Formula	System	Theory	Remark	Result
2H-WSe2	N_{Se}–Vac_{Se} center, 2H polytype, at the measured lattice, charge +1, atom: Se with 3 W at 2.50 to 2.55 Å, 3.2 Å from the defect	PBEsol ΔSCF on r²SCAN geometries	such values missed their lab check, which had only other elements	core-level Se 3d binding-energy shift (relative to the perfect crystal) 0.46 eV
c-Si	Ge_{Si}–Se_{Si} center, charge 0, atom: Se with 3 Si at 2.49 to 2.53 Å and 1 Ge at 2.68 Å, part of the defect	HSE06 ΔSCF on r²SCAN geometries	such values missed their lab check, which had only other elements; one k-point can split like atoms by about 0.3 eV; less sure, as charge may have moved towards the hole	core-level Se 3d binding-energy shift (relative to Se on Si's site at charge 0) -0.09 eV